First-principles data

aqueous reaction Zn(OH)(H₂O)₂-OZn(OH)(H₂O)₂ + HCl (Zn-O scission, cluster model of In, Ga, Zn or Sn oxide, e.g. IGZO, ITO), 1 M pre-complexed etchant, +3 explicit H2O, new metal-ligand bond forms first by PBE0-D3(BJ)/SMD//B3LYP-D4 (remark: this method missed its lab check; includes the metal's uptake of water; the metal may hold too few waters; forms with a further bridge, which can be much lower, were left out) → ΔG(separated reactants → reactant complex) at 25 °C -54.4 kJ mol⁻¹, ΔG of the intermediate vs. separated reactants (bond intact, new ligand other than H2O on the metal, 25 °C) -83.8 kJ mol⁻¹, ΔG_TS2 relative to the free reactants (Zn-O breaking, T = 25 °C) -43.5 kJ mol⁻¹
splitting of the silicon–hydrogen bond of Si(SiH₃)₃–H (a cluster mimicking silicon) by HF dissolved in water, without additional explicit water molecules, etchant 1 mol L⁻¹, direct path (no adduct) by ωB97M-V/C-PCM//B3LYP-D4 (remark: this method missed its lab check) → ΔG(separated reactants → reactant complex) at 25 °C 21.8 kJ mol⁻¹, Gibbs free energy of activation for Si–F bond formation, Si–H bond cleavage and H transfer at 25 °C relative to the separated reactants 179.3 kJ mol⁻¹, ΔG of the product complex vs. separated reactants (25 °C) -57.3 kJ mol⁻¹
the aqueous cleavage of the Si-O bond of Si(OH)3-OH by acid hydrolysis with H3O⁺, 4 further explicit waters, etchant at 1 mol/L, associative path by r²SCAN-D4/SMD//B3LYP-D4 (remark: this method missed its lab check; probably too high, as the hydronium must stay beside the bond) → ΔG(separated reactants → reactant complex) at 25 °C 20.9 kJ mol⁻¹, ΔG of the adduct intermediate with respect to the separate reactants at 25 °C 58.7 kJ mol⁻¹, free energy of the second transition state (Si–O bond breaking and 2 hydrogen transfers) with respect to the isolated reactants at 25 °C 60.4 kJ mol⁻¹, ΔG of the product complex vs. separated reactants (25 °C) 13.2 kJ mol⁻¹
aqueous cleavage of the Si-Si bond of SiF-Si at a corner of a ten-atom cage cut from silicon and capped with H, as on a (111) face (a cluster model of silicon) by acid hydrolysis with H3O⁺, 1 M etchant, 3 more waters treated explicitly, associative channel by r²SCAN-D4/SMD//B3LYP-D4 (remark: this method missed its lab check; a structure keeps a stray imaginary mode; probably too high, as the hydronium must stay beside the bond) → ΔG(separated reactants → reactant complex) at 25 °C 35.7 kJ mol⁻¹